Simulation summary

When the (100) surface of TaCo3 [I4/mmm] (3.6 Å film) is calculated with HSE06 (remark: doubtful: it includes the strain energy of another functional's geometry), the surface energy σ is 1.52 J/m2.